Calculated properties

Formula  Space group  Case  Method  Remark  Result
VSn2PtSe8  P2/m  chlorine dopant on a selenium site (next to 1 Pt and 2 Sn), 1-in-16 replacement  r2SCAN+D3(BJ)  -  lattice constant a 5.817 Å; lattice constant b 3.736 Å; lattice constant c 13.07 Å; mean distance from the doped site to its 3 nearest neighbours 2.727 Å; change in volume per atom 1.724 %
SbSe2  R-3m  ultrathin sheet, 4 ML  r2SCAN+rVV10  -  density of states within about 0.2 eV of the Fermi level 0.624 states/eV per atom
MnPt3O8  -  neutral Pt vacancy in a sheet, 36-atom cell  r2SCAN  not the ground state  net spin moment of the cell 7 μB; largest spin moment on one atom 2.773 μB
NbMoSeTe3  P3m1  neutral molybdenum on the selenium site, supercell size: 24 atoms  rVV10  -  density of states within about 0.4 eV of the Fermi level 0.286 states/eV per atom; net spin moment of the cell 0.000 μB; largest spin moment on one atom 0.000 μB
EuFCl  P4/nmm  (1 0 0) surface, slab thickness = 6.0 Å  HSEsol  -  computed band gap 2.56 eV
Sc2As2STe5  -  sheet  HSE06  doubtful  ionization potential 5.19 eV
Hf2Ti4NbN7  I4mm  -  LDA  -  density of states within about 0.4 eV of the Fermi level 0.412 states/eV per atom
HfZr5Sn2Ge  Amm2  -  TM  doubtful: the cell isn't fully relaxed  formation energy -0.73 eV per atom
SrHN  I4mm  -  HSE06  -  computed band gap 3.00 eV
Nb2WTiO8  Cmmm  (0 1 0) surface, slab thickness = 10.3 Å  HSE06  -  density of states within about 0.2 eV of the Fermi level 0.266 states/eV per atom
Zr2PdZn2  P4/mbm  (1 0 1) surface, slab thickness = 10.0 Å  OFR2  -  work function 3.59 eV
Ca2In2S5  P-3m1  -  rVV10  -  hole mass (harmonic mean over directions) 0.617 m_e; shear modulus (Hill average) 16.67 GPa; Young's modulus (Hill average) 44.12 GPa; elastic constant C11 75.92 GPa; elastic constant C12 33.82 GPa